Simulation summary

We ran transition-state theory on r2SCAN+rVV10 on the reaction Ru(chd)(CO)3 → Ru(chd)(CO)2* + CO* (Ru(chd)(CO)3 = tricarbonyl(1,3-cyclohexadiene)ruthenium) at a full inhibitor layer of aniline (bound by aniline → C6H6N* + ½ H2; 4.5 per nm²) on bare TiN(100) surface (lateral cell area 1.78 nm², under 10 Pa of gas) (remark: not checked against measurements; from a constrained structure, not a true saddle; the final products' energy is unknown; with estimated vibrations) and found that its lg(r_net / s⁻¹) per site, competing pathways excluded, T = 150 °C is -51.1, its lg(r_net / s⁻¹) per site, competing pathways excluded, T = 250 °C is -41.8 and its lg(r_net / s⁻¹) per site, competing pathways excluded, T = 350 °C is -35.6. When bis(cyclopentadienyl)ruthenium adsorbed on a-HfO₂ surface covered with fluorine at 6.7 atoms/nm² (lateral cell area 1.19 nm², under 10 Pa of gas) is calculated with transition-state theory on HSE06-D3(BJ)//r2SCAN+rVV10 (remark: not checked against measurements; one patch of a glass that a learned potential made; the slab has a lower form), the log10 θ_mol,eq (fractional, non-reactive) at 250 °C is -1.3. When the reaction Hf(NMe2)4 → Hf(NMe2)3* + NMe2* (Hf(NMe2)4 = tetrakis(dimethylamido)hafnium) at a full inhibitor layer of (tert-butyl)(dimethylamino)dimethylsilane (bound by SiMe2(tBu)(NMe2) → SiC8H20N* + ½ H2; 2.0 per nm²) on clean W(110) surface (slab cell with a surface area of 1.48 nm²) is calculated with optB88-vdW//r2SCAN+rVV10 (remark: not checked against measurements; the inhibitors move aside, over an unknown barrier), the adsorbed-product state energy with respect to the isolated reactants is 1.55 eV. We ran r2SCAN+rVV10 on tricarbonyl(trimethylenemethane)ruthenium adsorbed on a full inhibitor layer of butanoic acid (bound by nPrCOOH → C4H7O2* + ½ H2; 6.1 per nm²) on clean Cu(111) surface (slab cell with a surface area of 1.48 nm²) (remark: not checked against measurements) and found that its adsorption energy of the intact molecule, negative when bound is -0.40 eV. When the reaction O-H* + Mn(EtCp)2 → O-Mn(EtCp)* + EtCpH (Mn(EtCp)2 = bis(ethylcyclopentadienyl)manganese) on SiOCH, modeled as methylated amorphous SiO₂ with 2.8 Si-CH₃ and 1.4 OH per nm² (slab cell with a surface area of 1.45 nm²) is calculated with r2SCAN+rVV10 (remark: one patch of a glass that a learned potential made; the slab may have a lower form), the dTS(H–C) of the bond formed in the reaction is 1.39 angstrom, the dTS(Mn–O) of the bond formed in the reaction is 2.04 angstrom, the O–H separation at the saddle point for the bond that breaks is 1.25 angstrom, the Mn-C interatomic distance at the TS geometry (min. of 5 bonds broken in the reaction) is 2.38 angstrom, the longest of the 5 scissile Mn–C bond lengths in the TS geometry is 3.10 angstrom and the lower bound for the imaginary normal-mode frequency of the first-order saddle point is 1098 1/cm. When the reaction Si-H* + HfCp(NMe2)3 → Si-Hf(C5H5)(NMe2)2* + HNMe2 (HfCp(NMe2)3 = (cyclopentadienyl)tris(dimethylamido)hafnium) on H/Si(110) (1 H on each first-layer Si) (lateral cell area 1.25 nm², under 10 Pa of gas) is calculated with transition-state theory on HSE06-D3(BJ)//r2SCAN+rVV10 (remark: r2SCAN+rVV10 missed its lab check on sticking probabilities; a higher saddle may lie on the way), the lg(r_net / s⁻¹) per site, competing pathways excluded, T = 150 °C is -2.6, the lg(r_net / s⁻¹) per site, competing pathways excluded, T = 250 °C is -2.7, the lg(r_net / s⁻¹) per site, competing pathways excluded, T = 350 °C is -2.7 and the lg(r_net / s⁻¹) per site, competing pathways excluded, T = 450 °C is -2.6. When bis(ethylcyclopentadienyl)manganese adsorbed on bare Ru(0001) (1.01 nm² cell) is calculated with optB88-vdW//r2SCAN+rVV10 (remark: not checked against measurements; crowded by its periodic images; the adsorbed molecule has a nearly broken bond; the gas's spin state is unsure), the adsorption energy of the intact molecule, negative when bound is -4.07 eV. We ran transition-state theory on rev-vdW-DF2//r2SCAN+rVV10 on GaCl3 adsorbed on a full inhibitor layer of (dimethylamino)trimethylsilane (bound by SiMe3(NMe2) + H* → SiC3H9* + C2H7N; 2.7 per nm²), less one molecule per cell, on a-Al₂O₃ with a surface OH coverage of 7.2 per nm² (slab cell with a surface area of 1.11 nm²) (remark: not checked against measurements; one patch of a glass that a learned potential made; the slab has a lower form; with estimated vibrations) and found that its log10(k_des/s⁻¹) for molecular desorption at 150 °C is -4.1, its log10(k_des/s⁻¹) for molecular desorption at 250 °C is 0.2 and its log10(k_des/s⁻¹) for molecular desorption at 350 °C is 3.1. When the reaction MoO2Cl2 → MoO2Cl* + Cl* at a full inhibitor layer of butanethiol (bound by BuSH → C4H9S* + ½ H2; 5.7 per nm²), less one molecule per cell, on clean Ir(111) surface (lateral cell area 1.59 nm², under 10 Pa of gas) is calculated with transition-state theory on rev-vdW-DF2//r2SCAN+rVV10 (remark: not checked against measurements; from a constrained structure, not a true saddle; the top may be a constrained point on the way into the layer; with estimated vibrations), the base-10 logarithm of the reverse rate coefficient in s⁻¹ at 400 °C is 3.2. We ran r2SCAN+rVV10 on the reaction [C6H13S]* + Mo(CO)6 → [C6H13S]Mo(CO)5* + CO at a full inhibitor layer of hexanethiol (bound by HexSH → C6H13S* + ½ H2; 5.9 per nm²) on clean Mo(110) surface (slab cell with a surface area of 1.54 nm²) (remark: not checked against measurements; the top may be a constrained point on the way into the layer) and found that its apparent barrier (transition state vs. separated reactants) is 5.48 eV. When the reaction Si-H* + PH2(tBu) → Si-PH(tBu)* + H2 (PH2(tBu) = (tert-butyl)phosphine) on H-terminated Si₀.₅Ge₀.₅(100)-(2×1) (one H per dimer atom) (slab cell with a surface area of 1.22 nm²) is calculated with HSE06-D3(BJ)//r2SCAN+rVV10 (remark: not checked against measurements; one random arrangement of the alloy), the reaction energy from the separated reactants to the separated products is -0.49 eV. We ran transition-state theory on r2SCAN+rVV10 on (tert-butyl)phosphine adsorbed on bare Ge(100), with buckled dimers (p(2×2)) (1.28 nm² cell) and found that its activation energy for molecular desorption from the Arrhenius equation at 250 °C is 1.43 eV, its log10(ν_des / s⁻¹) for desorption of the intact molecule at 250 °C is 17.1, its log10(k_des/s⁻¹) for molecular desorption at 150 °C is 0.1, its log10(k_des/s⁻¹) for molecular desorption at 250 °C is 3.4, its log10(k_des/s⁻¹) for molecular desorption at 350 °C is 5.6 and its log10(k_des/s⁻¹) for molecular desorption at 450 °C is 7.2. When the reaction N-H* + Ru(C6H6)(chd) → N-Ru(chd)(C6H6·H)* (Ru(C6H6)(chd) = (benzene)(1,3-cyclohexadiene)ruthenium) on β-Si₃N₄(0001) surface with OH and NH densities of 6.0 and 6.0 nm⁻², respectively (lateral cell area 1.50 nm², under 10 Pa of gas) is calculated with transition-state theory on r2SCAN+rVV10 (remark: this method missed its lab check on sticking probabilities; a lower path may exist; a structure isn't fully relaxed; other bonds change too; the path runs on past a lower product; the product can fall back, so it assumes a further step that takes 1 s; the saddle may be that of another motion; the slab has a lower form; with estimated vibrations), the lg(r_net / s⁻¹) per site, competing pathways excluded, T = 150 °C is -45.0, the lg(r_net / s⁻¹) per site, competing pathways excluded, T = 250 °C is -39.3, the lg(r_net / s⁻¹) per site, competing pathways excluded, T = 350 °C is -35.4 and the lg(r_net / s⁻¹) per site, competing pathways excluded, T = 450 °C is -32.6. We ran transition-state theory on rev-vdW-DF2//r2SCAN+rVV10 on the reaction Ru(EtCp)2 → C14H17Ru* + H* (by C-H scission; Ru(EtCp)2 = bis(ethylcyclopentadienyl)ruthenium) at a full inhibitor layer of butylphosphonic acid (bound by BuPO3H2 + OH* → PC4H10O3* + H2O; 3.8 per nm²), less one molecule per cell, on disordered RuO2 layer on Ru(0001), with 3.8 OH per nm² (a model of ruthenium's native oxide) (1.57 nm² cell, gas at 10 Pa) (remark: not checked against measurements; a higher saddle may lie on the way; an unconfirmed saddle; its electronic state is in doubt; one patch of a glass that a learned potential made; the reference layer relaxed to a lower form; with estimated vibrations) and found that its log10 of the rate constant from the adsorbed state in s⁻¹ at 250 °C is -8.7. When the reaction CoCp2 → C10H9Co* + H* (by C-H scission; CoCp2 = bis(cyclopentadienyl)cobalt) at a full inhibitor layer of acetic acid (bound by AcOH → C2H3O2* + ½ H2; 6.8 per nm²), less one molecule per cell, on clean Co(0001) surface (lateral cell area 1.47 nm², under 10 Pa of gas) is calculated with transition-state theory on rev-vdW-DF2//r2SCAN+rVV10 (remark: not checked against measurements; assumes that the H is carried off; its electronic state is in doubt; the inhibitors move aside, over an unknown barrier; with estimated vibrations), the lg(r_net / s⁻¹) per site, competing pathways excluded, T = 150 °C is -5.9, the lg(r_net / s⁻¹) per site, competing pathways excluded, T = 250 °C is -5.0 and the lg(r_net / s⁻¹) per site, competing pathways excluded, T = 350 °C is -4.4. When the reaction [C6H6N]* + MoO2Cl2 → Cl* + [C6H6N]MoO2Cl at a full inhibitor layer of aniline (bound by aniline + OH* → C6H6N* + H2O; 3.6 per nm²), less one molecule per cell, on model of the native oxide film on cobalt, wurtzite CoO(0001) with bridging OH at a surface density of 5.7 nm⁻² (slab cell with a surface area of 1.40 nm²) is calculated with r2SCAN+rVV10 (remark: not checked against measurements; other bonds change too), the reaction energy from the separated reactants to the separated products is -0.29 eV. When MoCl5 adsorbed on a full inhibitor layer of acetic acid (bound by AcOH + OH* → C2H3O2* + H2O; 3.4 per nm²), less one molecule per cell, on amorphous WO3 with 4.1 OH per nm² (a model of tungsten's native oxide) (1.46 nm² cell, gas at 10 Pa) is calculated with transition-state theory on r2SCAN+rVV10 (remark: not checked against measurements; one patch of a glass that a learned potential made; with estimated vibrations), the log10 θ_mol,eq (fractional, non-reactive) at 400 °C is -5.7. When MoO2Cl2 adsorbed on a full inhibitor layer of aniline (bound by aniline → C6H6N* + ½ H2; 3.4 per nm²) on clean WC(0001) (W-terminated) (slab cell with a surface area of 0.88 nm²) is calculated with r2SCAN+rVV10 (remark: the layer has a lower form), the shortest distance from the molecule's Cl to an inhibitor's H is 2.58 angstrom, the shortest distance from the molecule's O to an inhibitor's H is 1.78 angstrom, the shortest distance from the molecule's Mo to an inhibitor's N is 2.50 angstrom, the vertical position of the precursor's Mo atom relative to the topmost non-hydrogen atom of the unperturbed layer, positive above is 1.0 angstrom and the Bader net charge of the adsorbate is -0.59 e. We ran r2SCAN+rVV10 on pyridine adsorbed on distorted cubic TaN(100), bare (slab cell with a surface area of 1.54 nm²) (remark: a structure isn't fully relaxed; the ideal slab's distortion is peculiar to this cell) and found that its dipole moment change per cell upon adsorption (positive end outward = positive) is -0.03 e Å, its work function change upon adsorption is 0.00 eV, its zero-point energy (ZPE) contribution to the adsorption energy is -0.02 eV and its entropy of adsorption in the harmonic approximation at 250 °C and 1 bar is -198 J/(mol K). We ran r2SCAN+rVV10 on the reaction Ru(tmm)(CO)3 → Ru(tmm)(CO)2* + CO* (Ru(tmm)(CO)3 = tricarbonyl(trimethylenemethane)ruthenium) on bare (001) surface of tetragonal β-Mo₂N-type W₂N (slab cell with a surface area of 1.46 nm²) (remark: not checked against measurements; the slab has a lower form) and found that its adsorbed-product state energy with respect to the isolated reactants is -5.57 eV.